{"compound": "cubic ZnS(110) on Y3TaO7(100)", "method": "r2SCAN+rVV10", "work of separation [J/m²]": 0.844, "shortest distance across [Å]": 1.92, "interface dipole [eV]": 1.79}
{"compound": "P4/nmm Ta2Se(001) on R-3m NaHoS2(0001)", "method": "r2SCAN+rVV10 with HSE06 band edges", "remark": "this method failed a lab check: a barrier's change between two metals on one substrate; 4f levels left out", "electron barrier [eV]": 2.59, "hole barrier [eV]": 0.524}
{"compound": "BiSe2(10-1)/KN3(001)", "method": "r2SCAN+rVV10 with HSE06 band edges", "valence offset (film less substrate) [eV]": 1.70, "conduction offset (film less substrate) [eV]": -2.87}
{"compound": "Rb2PbCl6(110)/CuGaS2(110)", "method": "r2SCAN+rVV10 with HSE06 band edges", "valence offset (film less substrate) [eV]": -1.22, "conduction offset (film less substrate) [eV]": -1.13}
{"compound": "FeCo(110) on CuTe(001)", "method": "r2SCAN+rVV10", "work of separation [J/m²]": 1.34, "shortest distance across [Å]": 2.58, "contact potential [eV]": 0.356}
{"compound": "K2Ca(SeO3)2", "space_group": "R-3m", "method": "r2SCAN+rVV10", "formation energy [eV per atom]": -1.85}
{"compound": "LaMnSi2", "space_group": "Cmcm", "system": "partner: Al(001), face: (0 1 0)", "method": "PBEsol", "work of adhesion to Al(001) by PBEsol [J/m²]": 2.41, "wetting ratio with Al(001) by PBEsol": 1.11}
{"compound": "Ta(110) coating on β-YF3-type YF3(001)", "method": "r2SCAN+rVV10", "spacing [Å]": 2.16}
{"compound": "Al0.25Ga0.75As0.1875Sb0.8125/AlGaSb (Al fraction 0.25) interface, (110) orientation, at the in-plane lattice constant of GaSb", "method": "HSE06+SOC", "electron barrier from the first layer into the second [eV]": 0.275, "hole barrier from the first layer into the second [eV]": -0.0639, "computed first layer's gap [eV]": 0.675, "computed second layer's gap [eV]": 0.886}
{"compound": "V3S(110) on CdTe(110)", "method": "r2SCAN+rVV10", "remark": "this method failed a lab check: work of separation", "work of separation [J/m²]": 1.18}
{"compound": "SrO(100) on Cu2ZnSnS4(001), coincidence cell 2", "method": "r2SCAN+rVV10", "work of separation [J/m²]": 1.17, "shortest distance across [Å]": 1.91}
{"compound": "TeO3(0001)/As2Te3(100)", "method": "r2SCAN+rVV10 with HSE06 band edges", "valence offset (film less substrate) [eV]": -3.22, "conduction offset (film less substrate) [eV]": -0.741}